DFT results

When the reaction Ru(EtCp)(dmpd)* → Ru(dmpd)* + (EtCp)* on Ru(0001) (dmpd: 2,4-dimethylpentadienyl) is calculated with optB88-vdW//rev-vdW-DF2 (remark: the same calculation in rev-vdW-DF2 missed its lab check; an adsorbed state has a lower form, perhaps behind a barrier; a lower path, on which other bonds change too, may exist; DFT didn't follow the whole path; the saddle is mainly another motion than the bond's breaking), the activation barrier from the adsorbed reactant is 0.98 eV.
When the reaction Mo(CH2CHCH2)Cp(CO)2* → Mo(CH2CHCH2)(CO)2* + (Cp)* on Mo(110) is calculated with optB88-vdW//rev-vdW-DF2 (remark: the same calculation in rev-vdW-DF2 missed its lab check; it probably has a faster way to split; DFT didn't follow the whole path), the activation barrier from the adsorbed reactant is 1.37 eV and the energy of the transition state relative to the gas-phase reactant is -3.48 eV.